Task: estimate the r²SCAN result for Mn2TaSi (Fm-3m, no. 225).
Answer: d(log moment)/d(log volume) 1.38 and bulk modulus of elasticity 257 GPa